Computed values

amorphous HfO2 with 6.7 OH per nm², band of the antisymmetric Hf-O stretch of OH bonded to two Hf (mixed with the Hf-O stretch of O bonded to two Hf; the lower in wavenumber of 2 such; 2 modes per cell) at the reacting site after the step O-HfCl3* + H2O → O-HfCl2(OH)* + HCl (earlier: HfCl4 binds at O-H and loses Cl as HCl), 1.2 nm² cell by r2SCAN+rVV10 (remark: one small patch, and a learned potential made the glass; the product may have lower forms) => average bond length for the stretching mode 2.148 Å, interatomic force constant along the bond axis, from the Cartesian Hessian 6.9 eV/Å²
wz-AlN:Sr,Hf with 4.17% Sr and 4.17% Hf as percentages of all cation sites, stress-free, one quasi-random Al44Sr2Hf2N48 cell, uniform polarization reversal through the layered hexagonal structure by HSE06 on r2SCAN+rVV10 geometries => theoretical bandgap (at the transition state) 3.8 eV
substitutional C on the Si site near the SiO$_{2}$/4H-SiC(11$\bar{2}$0) interface, 0.9 Å into the 4H-SiC from interface 1, at a site bonded to 3 C + 1 O by TASK (remark: one site in one model; the same calculation in HSE06 missed its lab check) => ε(0/-1) − E$_{VBM}$, 4H-SiC 2.62 eV
ZrSi$_{2}$ (space group Cmcm, orthorhombic), P diffusing interstitially, at rest P takes a site of Si and pushes that atom out, at the highest saddle for diffusion in three dimensions, P next to 2 Si and 3 Zr by r²SCAN => lower local-mode energy ħω_⊥ of phosphorus transverse to the path (frozen host) 49 meV, energy ħω of the higher of the two P modes transverse to the diffusion path (frozen lattice) 58 meV
H loss from adsorbed Si$_{2}$H$_{6}$ to give SiH$_{3}$SiH$_{2}$* and H* on the Co/Si termination of CoSi(100) after preadsorption of 3.4 CH$_{2}$CHCH$_{2}$/nm², 1.17 nm² cell by harmonic transition-state theory on RPBE//rev-vdW-DF2 (remark: the layer rearranges into a higher form than its reference, and a lower one may exist) => common logarithm of the rate constant of the back reaction in s⁻¹ per site, at 300 °C and unit coverages 12.9, decadic logarithm of the reactive sticking coefficient at 300 °C in the absence of blocking by the layer -6.6
Ge-doped InSb (F-43m, 4.5×10²⁰ cm⁻³, 3.12% of Sb sites substituted), periodic array of neutral dopants, at the undoped r2SCAN+rVV10 lattice, site symmetry -43m by r²SCAN (remark: not checked against measurements) => average first-shell distance around germanium 2.631 Å, Ge offset from the regular lattice position 0.00 Å, average nearest-neighbor distance of the replaced atom in the undoped crystal 2.824 Å
monoclinic ZrO$_{2}$ (space group P2$_{1}$/c, monoclinic), substitutional Ge on the Zr site adjacent to an O monovacancy, charge -1, spin 1/2, on the O site with 3 Zr at a mean 2.09 Å, about C1 symmetry, nucleus: O with 1 Ge at 1.88 Å and 2 Zr at 2.05 to 2.16 Å, 1.88 Å from the atom with the most spin by DD-PBE0 on HSE06 geometries => isotropic hyperfine parameter a for ¹⁷O -18.1 MHz, anisotropic ¹⁷O hyperfine coupling constant b (A∥ = a + 2b) -5.64 MHz, ¹⁷O quadrupole coupling constant -3.30 MHz, Voronoi spin population of the atom 0.036 electrons
vapor-phase conversion of RhCl(PF3)2 and SiH2I2 into RhI(PF3)2 and SiH2ClI by exchange of ligands by ωB97X-D3(BJ) => molar activation entropy from infinitely separated reactants along the singlet reaction path at 1 bar and 298 K -199.6 J/(mol K), ΔZPVE from the separated reactants to the singlet TS 3.6 kJ/mol
surface step CH$_{3}$CH(CH$_{3}$)NCHCHNC(CH$_{3}$)CH$_{3}$* + O* → CH$_{3}$CH(CH$_{3}$)NCHCNC(CH$_{3}$)CH$_{3}$* + OH* on the (111) face of nickel by rev-vdW-DF2 (remark: this method missed its lab check) => barrier height from the separately adsorbed reactants 1.02 eV
amorphous In-Zn oxide (In:Zn = 1:5), Zn atom (bonded to 4 O; 3.86 Å from the defect) at an O vacancy (charge 0; the missing O was bonded to 1 In and 3 Zn; nearest metals Zn at 1.7 Å, Zn at 1.9 Å, Zn at 2.0 Å, In at 2.6 Å and Zn at 3.1 Å) by LAK on r2SCAN geometries (remark: such values missed their lab check; a learned potential made the glass; it may ionize in a larger cell) => ⁶⁷Zn quadrupolar coupling constant C_Q -36.6 MHz
surface step CH$_{2}$C* + O* → CHC* + OH* on the (100) face of rhodium by rev-vdW-DF2 (remark: this method missed its lab check) => barrier height from the separately adsorbed reactants 0.88 eV
tetragonal SrTiO$_{3}$, substitutional Co on the Ti site, charge -1, spin 2, about C1 symmetry, nucleus: Ti with 6 O at 1.84 to 2.04 Å, 3.87 Å from the atom with the most spin, mean of 3 alike by HSE (remark: hardly checked against measurements for such a metal; the ground state is unsure; some of the distortion may be the host's own) => isotropic HFCC of titanium-47 -1.65 MHz, A$_{dip}$(⁴⁷Ti) (A∥ = A$_{iso}$ + 2A_dip) -0.27 MHz
amorphous Ga-Zn mixed oxide with a molar Ga-to-Zn ratio of 1:1, Ga atom (with a share of the trapped electrons; neighbours O at 1.87, 1.88 and 1.98 Å; nearest metal Ga at 2.54 Å; 2.83 Å from the defect) at interstitial H (charge -1; as a hydroxyl; nearest metals Ga at 2.4 Å, Ga at 2.6 Å, Zn at 2.7 Å, Ga at 2.8 Å and Ga at 2.8 Å) by LAK on r2SCAN geometries (remark: such values missed their lab check; a learned potential made the glass; metals trap two of the electrons) => gallium-71 quadrupolar coupling C_Q 22.8 MHz, electric field gradient asymmetry parameter 0.77
the reaction Ru(PhEt)* → Ru(cyclo[C(CH2CH2)CHCHCHCHCH])* + H* on Ru(10-15), PhEt: ethylbenzene by harmonic transition-state theory on r2SCAN+rVV10//rev-vdW-DF2 (remark: the same calculation in rev-vdW-DF2 missed its lab check on barriers; an adsorbate's ring lies on the surface, and has nearly left its metal) => log₁₀ of the forward rate constant k$_{f}$ (s⁻¹) at 200 °C 8.8, log₁₀ of the forward rate constant k$_{f}$ (s⁻¹) at 300 °C 9.4, log₁₀ of the forward rate constant k$_{f}$ (s⁻¹) at 400 °C 9.9
a-InGaZnO$_{4}$ surface at a coverage of 6.9 OH/nm², band of the bend of OH bonded to Ga and In (one mode per cell) at the reacting site before the step O-HfCl3* + H2O → O-HfCl2(OH)* + HCl (earlier: HfCl4 binds at O-H and loses Cl as HCl), 1.2 nm² cell by r2SCAN+rVV10 (remark: not checked against measurements; one small patch, and a learned potential made the glass; other bonds also changed, which the equation doesn't show) => IR intensity per cell with the field normal to the surface 8.4 km/mol
TiN (space group Fm$\bar{3}$m, cubic), F adatom on the (100) surface, unreconstructed, with the step along [010], on the vicinal (501) surface with terraces 10.5 Å wide, one F per 8.4 Å of step, with F at the step, bonded to 1 Ti of the step's edge and 1 Ti of the step's foot by GGA-PBEsol (remark: converged only to about 0.04 eV) => change in work function (Φ − Φ$_{clean}$) 0.34 eV
amorphous In-Zn oxide (In:Zn = 2:1), O atom (bonded to 3 In and 1 Zn at 1.99 to 2.23 Å), defect-free, quenched sample 6 by LAK on r2SCAN geometries (remark: such values missed their lab check; a learned potential made the glass) => ¹⁷O QCC (C_Q) 3.44 MHz
elementary step HCOOH* + iPr-amd* → HCOO* + HiPr-amd* over Co(0001), HiPr-amd: N,N'-diisopropylacetamidine, iPr-amd: N,N'-diisopropylacetamidinate by r2SCAN+rVV10//rev-vdW-DF2 (remark: not checked against measurements) => ΔE$_{r}$ (each adsorbed species calculated separately) -0.28 eV
hydroxylated (010) surface of β-Ga$_{2}$O$_{3}$ with OH densities of 5.8 nm⁻² (terminal) and 5.8 nm⁻² (bridging), C atom (in C9H17N2Zr; bonded to H, 2 C and Zr; one of 5 alike) of the adsorbed product of the step O-H* + ZrCp(NMe2)3 → O-Zr(C5H5)(NMe2)2* + HNMe2, coverage 0.73 per nm² by PBEsol ΔSCF on r2SCAN+rVV10 geometries (remark: its lab check passed, but had no case like this; the product may have lower forms) => binding energy E$_{b}$ of the carbon 1s level with respect to the vacuum level of the surface without adsorbates (calibrated to one measured line) 289.56 eV
homogeneous gas-phase protolytic reaction between PtHCl(CO)$_{2}$ and H$_{2}$ producing PtH$_{2}$(CO)$_{2}$ and HCl by PW6B95-D3(BJ)//ωB97X-D3(BJ) (remark: the same calculation in ωB97M-V missed its lab check on transition metals' reaction enthalpies) => ΔH$_{r}$(T = 298 K) 35.7 kJ/mol
unpassivated (110) face of rutile-structured SnO$_{2}$, ordered monolayer of the phosphonic acid C7H9O3P (R-PO(OH)2 → RPO3H* + H*, R = benzyl, H* on a surface anion), 4.66 molecules per nm², 2 per cell by rev-vdW-DF2 (remark: this kind of calculation missed its lab check; sensitive to the slab's thickness; such changes were mostly too negative; not every molecule is bonded to the surface; a proton has passed between the heads, so the equation gives their average form; may be far off, as the layer closes the slab's gap) => work function change upon coating (vacuum level shift, no band bending) -1.28 eV
bare Mo(110), one impact of a neutral 5 eV F atom, incident along the normal, on a line that passes 0.87 Å from Mo at the top and 0.84 Å from Mo 2.1 Å below the top, slab at 0 K, depths below the host's highest atom, negative above it by r2SCAN molecular dynamics (remark: one trajectory, not a mean) => E$_{kin}$ of the projectile at 1 fs 7.46 eV, E$_{kin}$ of the projectile at 8 fs 8.85 eV, E$_{kin}$ of the projectile at 14.5 fs 9.25 eV, E$_{kin}$ of the projectile at 21 fs 2.86 eV, E$_{kin}$ of the projectile at 23.7 fs 3.48 eV, E$_{kin}$ of the projectile at 32.1 fs 6.69 eV
dissociation of adsorbed N$_{2}$H$_{4}$ into 2 adsorbed NH$_{2}$ on Pt(111) by r2SCAN+rVV10//rev-vdW-DF2 (remark: the same calculation in rev-vdW-DF2 missed its lab check; only an estimate, as no saddle converged) => activation barrier relative to the adsorbed reactant 0.61 eV, E$_{TS}$ − E(gas-phase reactant) -1.14 eV
Si(100)-(2×1), with one H on each dimer atom, C atom (in C8H18N2Ni; bonded to H, N and 2 C; one of 2 alike) of the adsorbed product of the step Si-H* + Ni(iPr-amd)2 → Si-Ni(iPr-amd)* + HiPr-amd (iPr-amd = N,N'-diisopropylacetamidinato), coverage 0.85 per nm² by HSE06 ΔSCF on r2SCAN+rVV10 geometries (remark: its lab check passed, but had no case like this; the product may have lower forms) => binding energy E$_{b}$ of the carbon 1s level with respect to the vacuum level of the surface without adsorbates (calibrated to one measured line) 290.59 eV
gaseous PMe2(tBu), name: (tert-butyl)dimethylphosphine by r2SCAN-D4//ωB97X-D3(BJ) (remark: not checked against measurements) => AIE 7.25 eV
VN (space group P$\bar{6}$m2, hexagonal), Rh impurity, rich limits set by the pure elements or spontaneous vacancies, ignoring other compounds by r²SCAN (remark: this method missed its lab check; may not be converged with the cell's size; this route is in doubt) => equilibrium activation energy Q for diffusion via N vacancies in the V-rich limit, measured from its lowest-energy site 5.58 eV, equilibrium activation energy Q for diffusion via N vacancies in the N-rich limit, measured from its lowest-energy site 13.71 eV
CaAu2 (space group Imma) by GGA-PBEsol (remark: not checked against measurements) => ballistic-limit conductance per cross-sectional area, current crossing the (001) plane 0.482 ×10¹⁵ S/m², ballistic-limit conductance per cross-sectional area, current crossing the (100) plane 0.541 ×10¹⁵ S/m², ballistic-limit conductance per cross-sectional area, current crossing the (010) plane 0.391 ×10¹⁵ S/m², ballistic-limit conductance per cross-sectional area, current crossing the (110) plane 0.536 ×10¹⁵ S/m², ballistic-limit conductance per cross-sectional area, current crossing the (101) plane 0.535 ×10¹⁵ S/m², ballistic-limit conductance per cross-sectional area, current crossing the (011) plane 0.439 ×10¹⁵ S/m²
amorphous In-Ga-Zn oxide (In:Ga:Zn = 4:1:1), O atom (of those within 4 Å) whose 1s level changes most at interstitial H (charge -1) by HSE06 on r2SCAN geometries (remark: such values missed their lab check; a learned potential made the glass; some sites aren't minima in HSE06; some sites include a lasting rearrangement of the glass; most sites probably have a lower form) => ¹⁷O NMR quadrupolar coupling magnitude abs(C_Q), averaged over 28 sites 3.90 MHz, smallest absolute ¹⁷O NQCC (C_Q) of 28 oxygen sites 1.55 MHz, ¹⁷O NMR quadrupolar coupling magnitude abs(C_Q), highest of 28 sites 6.70 MHz, 1σ width of the distribution of oxygen-17 quadrupolar coupling (C_Q) magnitudes over 28 sites 1.61 MHz, average magnitude of C_Q = e²qQ/h for ¹⁷O over the 3 sites with a bonding environment of 2 In and 1 Ga 5.13 MHz, mean ¹⁷O abs(C_Q), 3 sites bonded to 2 In, 1 Ga and 1 Zn 2.87 MHz
TaSi2 (space group P6222), C40 structure, in shear on (11-20) along [0001], other stresses relaxed by r²SCAN => Cauchy shear stress τ under 19.2% shear deformation 23.4 GPa, Cauchy shear stress τ under 20.2% shear deformation 23.3 GPa, Cauchy shear stress τ under 20.6% shear deformation 23.4 GPa, Cauchy shear stress τ under 21% shear deformation 23.1 GPa, Cauchy shear stress τ under 21.4% shear deformation 22.5 GPa, Cauchy shear stress τ under 21.9% shear deformation 20.5 GPa
the aqueous oxidation of the Si-Si bond of SiH2(SiH3)-SiH3 (a cluster model of silicon) by HO2⁻, 2 further explicit waters, etchant at 1 mol/L, an alternative to the lowest path found, multistep oxidation by ωB97M-V/C-PCM//B3LYP-D4 (remark: this method missed its lab check) => ΔG‡ at 25 °C (maximum rise in G from the reactants or any prior minimum) 49.1 kJ/mol
CHCHCHCHCCH(a) → CHCHCCHCCH(a) + H(a) on the Ir(100) facet by harmonic transition-state theory on RPBE//rev-vdW-DF2 => log₁₀ of the forward rate constant k$_{f}$ (s⁻¹) at 200 °C 6.9, log₁₀ of the forward rate constant k$_{f}$ (s⁻¹) at 300 °C 8.0, log₁₀ of the forward rate constant k$_{f}$ (s⁻¹) at 400 °C 8.8, common logarithm of the rate constant of the back reaction in s⁻¹ per site, at 300 °C and unit coverages 6.2
amorphous In-Ga-Zn oxide (In:Ga:Zn = 3:2:1), O atom (bonded to 4 In at 2.14 to 2.23 Å), defect-free, quenched sample 3 by r2SCAN with semicore states (remark: such values missed their lab check; a learned potential made the glass) => ¹⁷O QCC (C_Q) -1.56 MHz